crystal	symmetry	system	method	remark	result
Ge-O bond breaking by HCl(aq) in GeO₂ modeled as a GeCl₂(OH)-OGeH₃ cluster	-	3 further explicit waters, etchant at 1 mol/L, its parts already together, associative path	ωB97M-V/SMD//B3LYP-D4	this method missed its lab check	gas-phase electronic part of the Gibbs energy barrier at 25 °C -93.8 kJ/mol; continuum solvation part of the Gibbs energy barrier at 25 °C 75.3 kJ/mol; zero-point part of the Gibbs energy barrier at 25 °C 6.3 kJ/mol; thermal enthalpy part of the Gibbs energy barrier at 25 °C 3.8 kJ/mol; entropic (-TΔS) part of the Gibbs energy barrier at 25 °C 46.7 kJ/mol
dication [MoF(H₂O)₅]²⁺ in water	-	octahedral, quartet	B3LYP-D4/C-PCM with no outer waters	-	highest harmonic wavenumber 3796 cm-1
AlCl3 adsorbed on Si(110), with one H on each top Si atom	-	coverage 0.80 per nm², intact	RPA@PBEsol//r²SCAN+rVV10	not checked against measurements; counts from the monomer, though the vapour can be largely dimers	adsorption energy (negative if bound) -0.49 eV
gas-phase dissociative ionization e⁻ + Zr(CF3)(OMe)3 → Zr(CF3)(OMe)2 + OCH3⁺ (rearranged) + 2 e⁻	-	-	r²SCAN-D4//ωB97X-D3(BJ)	not checked against measurements	thermochemical threshold energy at 0 K 12.13 eV
Zr on Cl's site in free-standing monolayer ZrNCl (β)	-	-	HSE06	a carrier spreads over the cell; such sites, shapes and spins missed their lab check	net spin moment (charge 0) 1 μB
zinc-blende SiGe	#216	P_Ge–V_Si complex, an ordered alloy, charge -2, spin 1/2, about Cs symmetry, nucleus: Si with 4 Ge at 2.41 to 2.47 Å, 2.47 Å from the atom with the most spin, mean of 2 alike	r²SCAN on HSE06 geometries	the isotropic part lacks core polarization	isotropic ²⁹Si hyperfine coupling a -61.7 MHz; axial ²⁹Si hyperfine coupling b (A∥ = a + 2b) -7.21 MHz
the reaction Al(N(CH3)2)* → Al* + N(CH3)2* on Al-terminated RuAl(100)	-	-	harmonic transition-state theory on optB88-vdW//rev-vdW-DF2	the same calculation in rev-vdW-DF2 missed its lab check on barriers	log10 of the forward rate constant in s⁻¹ (200 °C) 5.0; log10 of the forward rate constant in s⁻¹ (300 °C) 6.5; log10 of the forward rate constant in s⁻¹ (400 °C) 7.5; log10 of the backward rate constant in s⁻¹ (300 °C, per site at unit coverages) 10.0
polar orthorhombic (Pca21) HfO2 with Al on 6.25% of the cation sites and compensating vacancies on 1.56% of the O sites	-	(001) film at -2% biaxial strain, one quasi-random Hf30Al2O63 cell, lowest unconstrained path found for polarization reversal in 32 formula units	r²SCAN+rVV10	not checked against measurements; the path passes a structure below both polar states	switching barrier 36.0 meV per formula unit
single Ge_Rh defect on a site 4.5 Å under the stepped (211) surface of Rh	-	-	r²SCAN+rVV10 on rescaled rev-vdW-DF2 geometries	the same calculation in rev-vdW-DF2 missed its lab check on pure metals; the slab may have a lower magnetic state	substitution energy (Ge taken from solid Ge, Rh returned to solid Rh) -0.65 eV
hydrogen interstitial close to the amorphous Hf₀.₅Zr₀.₅O₂/amorphous SiO₂ interface	-	1.3 Å into the amorphous SiO2 from interface 1, bonded to 1 O at charge +1, bonded to 1 Si at charge -1	r2SCAN	one site in one model; the H stays a proton, with its electrons on the stack's own atoms; its depth differs with its charge; the same calculation in HSE06 missed its lab check	effective correlation energy U (charge 0) -2.81 eV
SrCu2As2	I4/mmm	r2SCAN structure	PBEsol	-	product ρλ of resistivity and mean free path (constant mean free path, along a) 15.8 ×10⁻¹⁶ Ω m²; product ρλ of resistivity and mean free path (constant mean free path, along c) 18.3 ×10⁻¹⁶ Ω m²; product ρλ of resistivity and mean free path (constant mean free path, from the conductivity's mean over directions) 16.6 ×10⁻¹⁶ Ω m²
low-cristobalite SiO₂ (101) facet terminated by single silanols at 4.9/nm²	-	Al atom (bonded to 3 Br, and to O of the surface) of intact adsorbed AlBr3, coverage 0.61 per nm²	HSE06 ΔSCF on r²SCAN+rVV10 geometries	not checked against measurements	core-level Al 2p3/2 binding-energy shift (relative to Al bonded to 3 Br in gaseous AlBr3) -1.37 eV
O interstitial at the (2 3̄ 5)/(1̄ 0 1̄) asymmetric GB (104°) of NiSi (MnP structure)	-	site ranked 49 of 156 from the most stable by a learned potential, 0.79 solute atoms per nm²	PBEsol	not checked against measurements; may depend on the cell's size	segregation energy from its most stable site in bulk NiSi (negative if bound) -0.89 eV
calcium- and hafnium-codoped wurtzite Al₀.₇₅Sc₀.₂₅N, with 2.08% and 2.08% of cation sites occupied, respectively	-	stress-free, one quasi-random Al34Sc12HfCaN48 cell, uniform polarization reversal through the layered hexagonal structure	PBEsol	not checked against measurements	switching barrier 82.7 meV per formula unit; energy of the reversed state relative to the start, with the dopants left in place 8.9 meV per formula unit; spontaneous polarization (half the charge switched along c) 113.0 μC/cm²
Sn-doped Ge (Fd-3m, 6.8×10²⁰ cm⁻³, 1.56 at.% substitutional Sn)	-	periodic array of neutral dopants, at the undoped r2SCAN lattice, no spin-orbit coupling, conduction band edge taken at L	HSE06 on r²SCAN geometries	not checked against measurements; other states lie between the host-like edges	theoretical gap between the doped cell's filled and empty bands (at the sampled k-points) 0.660 eV
amorphous In-Zn oxide (In:Zn = 1:3)	-	-	r2SCAN	a learned potential made the glass	mean In-O bond length 2.179 Å; mean Zn-O bond length 2.006 Å; mean coordination number of In 5.42; mean coordination number of Zn 4.13; mean coordination number of O 3.96
beta-Ga2O3	C2/m	interstitial C, net spin 0 μB at charge 0 and 1 μB at charge -1, in a metastable form at charge 0	HSE06	a lower electronic state was found; one vibration describes it poorly; the host also self-traps holes; such values missed their lab check	emission width at 0 K (hole capture at charge -1) 0.51 eV
an isolated pair of neutral Ga and Lu atoms	-	lowest electronic state found, classical scattering by the repulsive part of the potential, Lu striking Ga at rest, by laboratory energy	scalar-relativistic r²SCAN	not checked against measurements	nuclear stopping cross section (at 351 eV) 636 eV Å²; nuclear stopping cross section (at 1053 eV) 1210 eV Å²; nuclear stopping cross section (at 3509 eV) 2300 eV Å²; nuclear stopping cross section (at 10528 eV) 3890 eV Å²
SiF4 adsorbed on Si-terminated ZrSi2(021) (axes c < a < b)	-	-	detailed balance with unit sticking on r²SCAN+rVV10//rev-vdW-DF2	the same calculation in rev-vdW-DF2 missed its lab check on binding energies	log10 of the desorption rate constant in s⁻¹ (200 °C) 12.7; log10 of the desorption rate constant in s⁻¹ (300 °C) 12.9; log10 of the desorption rate constant in s⁻¹ (400 °C) 13.1
Na + Ge system (two neutral atoms in free space)	-	lowest electronic state found, relative to the separate atoms	scalar-relativistic LDA	not checked against measurements	interaction energy (1.6 Å apart) 5.007 eV; interaction energy (1.8 Å apart) 1.786 eV; interaction energy (2 Å apart) -0.003 eV; interaction energy (2.2 Å apart) -0.944 eV; interaction energy (2.4 Å apart) -1.384 eV
(431) twin boundary in MoSi₂ with the C11b structure	-	-	RPBE	not checked against measurements	work of separation 2.73 J/m²
antipolar orthorhombic (Pbca) Hf0.5Zr0.5O2 with Sc on 6.25% of the cation sites and compensating vacancies on 1.56% of the O sites	-	clamped to the polar phase's (001) plane at -3% biaxial strain, in its own lowest orientation, one quasi-random Hf15Zr15Sc2O63 cell	r²SCAN+rVV10	-	effective coordination number of Sc 6.3; mean bond length of Sc 2.134 Å; effective coordination number of Hf 6.8; mean bond length of Hf 2.124 Å; effective coordination number of Zr 6.7; mean bond length of Zr 2.136 Å
4H-SiC	P63mc	interstitial Ni, 4H polytype, charge +2, spin 1, about C3v symmetry, nucleus: Si with 4 C at 1.85 to 1.94 Å and 1 Ni at 2.56 Å, 2.56 Å from the atom with the most spin, mean of 3 alike	PBEsol on HSE06 geometries	-	net spin on the atom (in its Voronoi cell) 0.006 electrons
In4AsP3	P-43m	Se on P's site, an ordered alloy	r²SCAN+rVV10 with HSE06 band edges + a hydrogenic model with r²SCAN's band mass	this method missed its lab check	transition level above valence band (+1/0) 1.14 eV; transition level below conduction band (+1/0) 0.01 eV
gaseous tris(acetylacetonato)rhodium (Rh(acac)3)	-	O atom (bonded to C and Rh; one of 6 alike), isolated molecule	RPBE ΔSCF on r²SCAN+rVV10 geometries	its lab check passed, but lacked some of these elements	core-level O 1s binding energy (from the vacuum level, calibrated to one measured line) 536.68 eV; core-level O 1s binding-energy shift (relative to O bonded to 2 H in gaseous H2O) -3.22 eV
interstitial F in amorphous Ga-Zn-O with an Ga/Zn atomic ratio of 5/1	-	at a site where it rests at charge -1 as a fluoride ion, with F bonded to Ga at 1.96 Å, Zn at 2.04 Å, Fermi level at the conduction band minimum, against ½F2	HISS	a learned potential made the glass; not checked against measurements; one site in one model	formation energy (charge -1) -4.30 eV
t-ZrO₂	-	Taᵢ center	HSE06	this charge state isn't settled	distance from the Ta atom to its nearest neighbour, O (charge +5) 1.93 Å; distance from the Ta atom to its nearest neighbour, O (charge +3) 2.14 Å; distance from the Ta atom to its nearest neighbour, O (charge +1) 2.15 Å
gas-phase ion-pair formation e⁻ + InMe3(NCMe) → InMe3⁻ + MeCN⁺ + e⁻	-	NCMe: acetonitrile	PBE0-D3(BJ)//ωB97X-D3(BJ)	not checked against measurements	thermochemical threshold energy at 0 K 11.98 eV
pristine W(110)	-	reaction BuCN → C5H8N* + H* (by C-H scission; BuCN = pentanenitrile), 1.13 nm² cell, gas at 10 Pa	transition-state theory on r²SCAN+rVV10	this method missed its lab check on sticking probabilities	Arrhenius activation energy of the reaction from the adsorbed state (250 °C) 0.62 eV; log10 of the prefactor of the reaction from the adsorbed state in s⁻¹ (250 °C) 12.4; log10 of the rate constant of the reaction from the adsorbed state in s⁻¹ (250 °C) 6.4; log10 of the reverse rate constant in s⁻¹ (250 °C) 2.7; log10 of the reaction probability per collision (250 °C) 0.0
an interstitial O2 molecule in amorphous In-Ga-Zn oxide (In:Ga:Zn = 1:2:1)	-	at a site beside a void where it rests at charge 0 as a triplet O2 molecule, with O bonded to no metal, and O bonded to no metal	DD-PBE0	a learned potential made the glass; not checked against measurements, and a related check on crystals missed; one site in one model; includes a lasting rearrangement of the glass	transition level below conduction band (0/-2) 1.30 eV; transition level below conduction band (-1/-2) 1.39 eV
perovskite SrTiO3 with 1 La for Sr and 1 Li for Sr in 8 formula units	-	lowest arrangement found, stress-free, space group Amm2, pseudocubic axes a ≤ b ≤ c	LDA	not checked against measurements	lattice constant a 3.816 Å; lattice constant b 3.865 Å; lattice constant c 3.865 Å; volume per formula unit 57.00 Å³; mean bond angle at the anions that join octahedra 166.0 degrees; largest deviation of a cell angle from 90° 0.6 degrees
Ge(100)-(2×1) surface made up of H–Ge–Ge–OH dimers with all OH groups on one side of the row	-	band of the antisymmetric deformation of CH3 bonded to C (mixed with the scissor of CH2 bonded to C and N; 6 modes per cell) at the reacting site after the step O-H* + Hf(NEtMe)4 → O-Hf(NEtMe)3* + HNEtMe, 1.3 nm² cell	r²SCAN+rVV10	the product may have lower forms	harmonic wavenumber (intensity-weighted mean) 1474 cm-1; harmonic wavenumber with D in place of H 1060 cm-1